First-principles data

Calculations on V8Ru3Pd [P4/mmm] with DFT-PBEsol yield a transverse speed of sound in a polycrystal of 3.118 km/s and an elastic Debye temperature of 441.9 K.